Computed values

Calculations on monoclinic KLiMgBr₄ (P2₁/m, #11) with r²SCAN + spin-orbit coupling yield an electronic band gap at the r2SCAN+SOC level of 4.68 eV.
With r²SCAN + spin-orbit coupling, we obtain for Cs2SeO3 (P-3m1) an electronic band gap at the r2SCAN+SOC level of 4.63 eV.